DFT results

[MACE-MPA-0 (machine-learned potential)] Al8P3NAs4 in R3m: enthalpy of formation = -0.54 eV/atom
[PBE+D3(BJ)] Sn2CGe in P3m1 (remark: doubtful: it includes the strain energy of another functional's geometry): enthalpy of formation = 0.61 eV/atom